Computed values

With PET-OMat-S+D3(BJ) (machine-learned potential), we obtain for I-AuBr (+2% biaxial strain in the (110) plane, other dimensions held) an E_strained − E_unstrained of 2.629 meV/atom and an average in-plane stress (σxx + σyy)/2 (tensile > 0) of 0.680 GPa.
With PET-MAD-S 1.6 (machine-learned potential), we obtain for ordered Ga0.125Al0.875As0.5Sb0.5 (Cm) (+1.5% biaxial strain in the (100) plane) an E_strained − E_unstrained of 4.729 meV/atom and an average in-plane stress (σxx + σyy)/2 (tensile > 0) of 1.920 GPa.